Calculated properties

trigonal InGa₅P₅Sb (P3m1, no. 156) by PET-OMat-S (machine-learned potential) → shear modulus (Hill average) 36.09 GPa, Young's modulus (Hill average) 91.18 GPa, elastic constant C11 110.4 GPa, elastic constant C12 41.54 GPa, elastic constant C13 34.11 GPa, elastic constant C33 139.0 GPa
cubic Sr₂Au (Fm3̄m, no. 225) by PET-OMAD-S (machine-learned potential) → shear modulus (Hill average) 6.96 GPa, Young's modulus (Hill average) 19.18 GPa, elastic constant C11 54.56 GPa, elastic constant C12 12.18 GPa, elastic constant C44 2.54 GPa, Poisson's ratio (Hill average) 0.379
cubic TiCo₄Au (F4̄3m, no. 216) by MACE-MPA-0 (machine-learned potential) → shear modulus (Hill average) 76.44 GPa, Young's modulus (Hill average) 203.7 GPa, elastic constant C11 288.1 GPa, elastic constant C12 160.1 GPa, elastic constant C44 86.08 GPa, Poisson's ratio (Hill average) 0.333
rhombohedral Sc₄Zn₃Si (R3̄m, no. 166) by PET-MAD-S 1.6 (machine-learned potential) → shear modulus (Hill average) 42.58 GPa, Young's modulus (Hill average) 108.3 GPa, elastic constant C11 149.5 GPa, elastic constant C12 55.47 GPa, elastic constant C13 35.41 GPa, elastic constant C33 159.8 GPa
tetragonal AgMg₂GaS₄ (I4̄2m, no. 121) by PBEsol → shear modulus (Hill average) 19.54 GPa, Young's modulus (Hill average) 53.21 GPa, elastic constant C11 81.45 GPa, elastic constant C12 58.54 GPa, elastic constant C13 55.86 GPa
rhombohedral Cs₃Na₃As₂ (R3̄m, no. 166) by PBEsol → shear modulus (Hill average) 4.44 GPa, Young's modulus (Hill average) 11.85 GPa, elastic constant C11 18.43 GPa, elastic constant C12 6.83 GPa, elastic constant C13 8.27 GPa, elastic constant C33 24.89 GPa
VPd7 (I4/mmm) by GFN1-xTB (tight binding) → shear modulus (Hill average) 29.81 GPa, Young's modulus (Hill average) 83.67 GPa, elastic constant C11 163.2 GPa, elastic constant C12 137.5 GPa, elastic constant C13 134.2 GPa, elastic constant C33 162.6 GPa
orthorhombic SrCaMgP₂ (Cmc2₁, no. 36) by PET-MAD-S 1.6 (machine-learned potential) → shear modulus (Hill average) 33.14 GPa, Young's modulus (Hill average) 80.16 GPa, Poisson's ratio (Hill average) 0.209, longitudinal speed of sound in a polycrystal 5.621 km/s, transverse speed of sound in a polycrystal 3.408 km/s, elastic Debye temperature 383.9 K
hexagonal ZrNb₂AlC₂ (P6₃/mmc, no. 194) by PET-OMAD-S (machine-learned potential) → shear modulus (Hill average) 113.2 GPa, Young's modulus (Hill average) 278.0 GPa, elastic constant C11 305.5 GPa, elastic constant C12 90.01 GPa, elastic constant C13 112.3 GPa, elastic constant C33 289.9 GPa
monoclinic Cs₃KLi₂P₂ (Pm, no. 6) by PET-OMat-S+D3(BJ) (machine-learned potential) → shear modulus (Hill average) 7.27 GPa, Young's modulus (Hill average) 18.93 GPa, Poisson's ratio (Hill average) 0.301, longitudinal speed of sound in a polycrystal 2.793 km/s, transverse speed of sound in a polycrystal 1.490 km/s, elastic Debye temperature 155.2 K
trigonal Hg₃Zn₃S₄Se₂ (P3m1, no. 156) by PET-MAD-S 1.6 (machine-learned potential) → shear modulus (Hill average) 19.98 GPa, Young's modulus (Hill average) 53.85 GPa, elastic constant C11 83.05 GPa, elastic constant C12 46.06 GPa, elastic constant C13 40.67 GPa, elastic constant C33 113.7 GPa
trigonal K₃Ta₂BiO₉ (P3̄m1, no. 164) by PBEsol → shear modulus (Hill average) 109.5 GPa, Young's modulus (Hill average) 270.1 GPa, elastic constant C11 307.2 GPa, elastic constant C12 87.66 GPa, elastic constant C13 111.2 GPa
hexagonal Ba₃B₂Hf₃O₁₂ (P6̄2m, no. 189) by SevenNet-0 (machine-learned potential) → shear modulus (Hill average) 51.48 GPa, Young's modulus (Hill average) 136.9 GPa, elastic constant C11 227.2 GPa, elastic constant C12 87.95 GPa, elastic constant C13 84.23 GPa, elastic constant C33 241.1 GPa
triclinic Ag₂InAlS₂Se₂ (P1, no. 1) by MACE-MPA-0 (machine-learned potential) → shear modulus (Hill average) 15.46 GPa, Young's modulus (Hill average) 41.97 GPa, Poisson's ratio (Hill average) 0.358, longitudinal speed of sound in a polycrystal 3.832 km/s, transverse speed of sound in a polycrystal 1.804 km/s, elastic Debye temperature 205.8 K
hexagonal Ti₃AsN₂ (P6₃/mmc, no. 194) by MACE-MPA-0 (machine-learned potential) → shear modulus (Hill average) 112.6 GPa, Young's modulus (Hill average) 284.6 GPa, elastic constant C11 348.5 GPa, elastic constant C12 131.0 GPa, elastic constant C13 148.2 GPa, elastic constant C33 265.3 GPa
rhombohedral Cd₂HgZn₂Se₅ (R3m, no. 160) by Stillinger-Weber (force field) → shear modulus (Hill average) 26.87 GPa, Young's modulus (Hill average) 69.88 GPa, elastic constant C11 104.8 GPa, elastic constant C12 42.81 GPa, elastic constant C13 35.06 GPa, elastic constant C33 91.94 GPa
cubic YAlF₆ (Fm3̄m, no. 225) by PBEsol → shear modulus (Hill average) 42.86 GPa, Young's modulus (Hill average) 112.1 GPa, elastic constant C11 247.6 GPa, elastic constant C12 22.42 GPa, elastic constant C44 19.42 GPa
Fr5HBr4 (I4/m) by PBEsol → shear modulus (Hill average) 5.42 GPa, Young's modulus (Hill average) 13.94 GPa, elastic constant C11 23.32 GPa, elastic constant C12 5.88 GPa, elastic constant C13 2.70 GPa
monoclinic Bi₄Te₄I₃Cl (Cm, no. 8) by rVV10 → shear modulus (Hill average) 11.44 GPa, Young's modulus (Hill average) 29.31 GPa, Poisson's ratio (Hill average) 0.280, hole mass (harmonic mean over directions) 0.614 m_e
TiNi5 (Cmmm) by MACE-MPA-0 (machine-learned potential) → shear modulus (Hill average) 89.18 GPa, Young's modulus (Hill average) 230.8 GPa, Poisson's ratio (Hill average) 0.294, longitudinal speed of sound in a polycrystal 6.107 km/s, transverse speed of sound in a polycrystal 3.299 km/s, elastic Debye temperature 485.3 K
tetragonal B₄P₂AsSb (P4̄m2, no. 115) by PET-OMAD-S (machine-learned potential) → shear modulus (Hill average) 101.9 GPa, Young's modulus (Hill average) 245.5 GPa, elastic constant C11 287.5 GPa, elastic constant C12 43.45 GPa, elastic constant C13 81.70 GPa, elastic constant C33 255.6 GPa
PbFCl-type LaSeF by PET-MAD-S 1.6 (machine-learned potential) → shear modulus (Hill average) 33.77 GPa, Young's modulus (Hill average) 88.97 GPa, elastic constant C11 135.1 GPa, elastic constant C12 59.25 GPa, elastic constant C13 62.92 GPa, elastic constant C33 98.35 GPa
KLuO2 (R3m) by PET-OMat-S (machine-learned potential) → shear modulus (Hill average) 39.51 GPa, Young's modulus (Hill average) 102.4 GPa, elastic constant C11 204.6 GPa, elastic constant C12 54.26 GPa, elastic constant C13 19.46 GPa, elastic constant C33 165.8 GPa
Y2SiSe (P4/mmm) by PET-OMat-S (machine-learned potential) → shear modulus (Hill average) 38.91 GPa, Young's modulus (Hill average) 98.65 GPa, elastic constant C11 110.3 GPa, elastic constant C12 80.25 GPa, elastic constant C13 18.02 GPa, elastic constant C33 183.9 GPa
tetragonal K₂AlH₅ (P4/mmm, no. 123) by SevenNet-0 (machine-learned potential) → shear modulus (Hill average) 10.73 GPa, Young's modulus (Hill average) 26.50 GPa, elastic constant C11 30.06 GPa, elastic constant C12 3.05 GPa, elastic constant C13 8.57 GPa, elastic constant C33 59.44 GPa
monoclinic Mg₂ScWO₆ (C2/m, no. 12) by SevenNet-l3i5 (machine-learned potential) → shear modulus (Hill average) 73.92 GPa, Young's modulus (Hill average) 192.4 GPa, highest zone-centre vibration of the computed cell 806.5 cm⁻¹, Poisson's ratio (Hill average) 0.301, longitudinal speed of sound in a polycrystal 6.956 km/s, transverse speed of sound in a polycrystal 3.708 km/s
HfNiC (P-62m) by PBEsol → shear modulus (Hill average) 111.3 GPa, Young's modulus (Hill average) 291.9 GPa, elastic constant C11 375.4 GPa, elastic constant C12 200.4 GPa, elastic constant C13 187.4 GPa, elastic constant C33 414.3 GPa
tetragonal NaKSeO₄ (I4̄, no. 82) by SevenNet-0 (machine-learned potential) → shear modulus (Hill average) 6.61 GPa, Young's modulus (Hill average) 18.09 GPa, elastic constant C11 38.14 GPa, elastic constant C12 18.17 GPa, elastic constant C13 18.50 GPa, elastic constant C33 25.08 GPa
Y6Zn2AlIn3 (I4mm) by PET-OMat-S (machine-learned potential) → shear modulus (Hill average) 29.39 GPa, Young's modulus (Hill average) 75.59 GPa, highest zone-centre vibration of the computed cell 220.8 cm⁻¹, energy of mixing from Y3ZnAl2 and Y3ZnIn2 in the P4/mmm structure 6.270 meV/atom, Poisson's ratio (Hill average) 0.286, longitudinal speed of sound in a polycrystal 4.123 km/s
trigonal KRhTe₂ (P3̄m1, no. 164) by PET-MAD-S 1.6 (machine-learned potential) → shear modulus (Hill average) 23.31 GPa, Young's modulus (Hill average) 59.51 GPa, elastic constant C11 86.29 GPa, elastic constant C12 34.07 GPa, elastic constant C13 26.08 GPa, elastic constant C33 61.57 GPa
tetragonal Zn₂GeSiP₄ (I4̄2m, no. 121) by PET-OMat-S (machine-learned potential) → shear modulus (Hill average) 53.92 GPa, Young's modulus (Hill average) 131.3 GPa, elastic constant C11 124.7 GPa, elastic constant C12 52.91 GPa, elastic constant C13 52.56 GPa, elastic constant C33 131.8 GPa
orthorhombic Ta₄WMoAg₂ (Amm2, no. 38) by PET-OMAD-S (machine-learned potential) → shear modulus (Hill average) 55.83 GPa, Young's modulus (Hill average) 153.3 GPa, Poisson's ratio (Hill average) 0.373, longitudinal speed of sound in a polycrystal 4.286 km/s, transverse speed of sound in a polycrystal 1.929 km/s, elastic Debye temperature 252.6 K